compound; space group; system; method; remark; result
TiGeTe4; -; sheet; r2SCAN+D3(BJ); -; IP 4.83 eV
ordered MoSe0.5Te1.5; -; neutral Te vacancy (site 1 of 3) in a sheet, 36-atom host supercell, chemical potentials taken from the elemental phases; LDA; doubtful: it includes the strain energy of another functional's geometry; formation enthalpy 2.33 eV
MgPt5Pd2; I4/mmm, #139; (1 0 0)-oriented surface, 5.8-Å-thick slab; r²SCAN; -; "nearest-neighbor distance averaged over all atoms 2.714 Å; film thickness (nucleus to nucleus) 4.096 Å; shortest interatomic distance 2.669 Å"
MgPt3Ga3; R-3, #148; -; HSE; -; calculated energy band gap 0.00 eV
ordered BaVNiAs1.5P0.5; C2, #5; -; PET-OMat-S (machine-learned potential); -; ΔEf -0.74 eV/atom
SnPt2S2Se4; C2/m, #12; -; r2SCAN+rVV10; -; "a-axis lattice constant 13.01 Å; unit cell dimension b 3.708 Å; c-axis lattice parameter 8.450 Å"
Co5Ir7; Cmmm; -; r²SCAN; -; "density of electronic states g(E) within roughly 0.4 eV on either side of the Fermi level 1.114 states/eV per atom; spin polarization near the Fermi level -17.40 %; polycrystalline shear modulus in the Voigt-Reuss-Hill approximation 120.6 GPa; Young's modulus (Voigt–Reuss–Hill average) 316.8 GPa; max. atomic spin moment ms 1.966 μB; isotropic Poisson ratio (VRH) 0.314"
ordered Hf0.5Ti0.5S2; P21, #4; (0 0 1)-oriented surface, 12.2-Å-thick slab; r²SCAN; -; calculated energy band gap 0.88 eV
scheelite CaWO4; -; Bi substitutional on Ca, 25% Bi doping; r²SCAN; -; "a-axis lattice constant 5.266 Å; c-axis lattice parameter 11.37 Å; mean dopant-site bond length (CN = 8) 2.454 Å; volumetric strain based on volume per atom 1.136 %"
LaRhNiSnSb; P4/nmm, #129; -; HSE12s+SOC; -; calculated energy band gap 0.00 eV
Zn2TiO4; Imma, #74; neutral Ti vacancy, supercell of 28 atoms; GGA-PBEsol; doubtful: the moment doesn't fit the electron count, so bands are partly filled on this k-mesh; "net magnetic moment of the simulation cell (spin only) 3.538 μB; max. atomic spin moment ms 0.461 μB"
Mo3Al8; C2/m, #12; Sn substitutional on Al (site 2 of 4), 1-in-24 replacement; r²SCAN; -; substitution energy 1.54 eV
H2Cu3O2F4; P21/c; neutral Cu vacancy (site 2 of 2), 44-atom cell, from the pure elements; r2SCAN+D3(BJ); "not the ground state; doubtful: it includes the strain energy of another functional's geometry"; formation enthalpy 3.38 eV
In4PAs3; Pmn21; (100) surface, 8.5 Å film; GGA-PBEsol; -; γ_surf 0.59 J/m2
ScSbTe; I4/mmm, #139; (1 0 0)-oriented surface, 4.1-Å-thick slab; GGA-PBEsol; -; calculated energy band gap 0.68 eV
VPtGa; I4mm; -; PET-OMat-S (machine-learned potential); -; K0 175 GPa